monoclinic HfO₂ (P2₁/c), Al-on-Hf substitution paired with a Sc-on-Hf substitution (AlHf–ScHf), charge -1, spin 1/2, about C1 symmetry, nucleus: Hf with 7 O at 2.03 to 2.28 Å, 3.68 Å from the atom with the most spin | DD-PBE0 on HSE06 geometries (remark: this charge is never the stable one; the isotropic part lacks core polarization) | ¹⁷⁷Hf Fermi contact hyperfine interaction -3.08 MHz | axial part (A∥ − A_iso)/2 of the ¹⁷⁷Hf hyperfine tensor 0.96 MHz